DFT results

1. SiC in F-43m, Ni on Si's site at the C core of the Lomer edge dislocation, Burgers vector 1/2⟨110⟩, line along ⟨110⟩, glide plane (001), core structure: 5/7 ring, one defect per 12.3 Å of line: r2SCAN (remark: the crystal between the cell's cores is strongly sheared) distance from Ni to its nearest atom (in the bulk, charge -1) 1.98 Å, Löwdin charge of Ni (in the bulk, charge -1) 1.12 e, Hirshfeld moment of Ni (in the bulk, charge -1) 1.56 μB